| compound | system | functional | Bader charge of Hf (one atom 3.1 Å from the defect's centre) [e] | Bader charge of O (one atom 3.1 Å from the defect's centre) [e] | Bader charge of O (one atom 3.3 Å from the defect's centre) [e] | Bader charge of Hf (one atom 3.3 Å from the defect's centre) [e] | Bader charge of O (mean over 2 atoms 3.4 Å from the defect's centre) [e] | Bader charge of Hf (one atom 3.4 Å from the defect's centre) [e] |
|---|---|---|---|---|---|---|---|---|
| baddeleyite-type hafnia | F–Ca complex (FO–CaHf), charge -1, on the O site with 3 Hf at 2.04 to 2.14 Å | r²SCAN | 2.65 | -1.30 | -1.35 | 2.63 | -1.35 | 2.63 |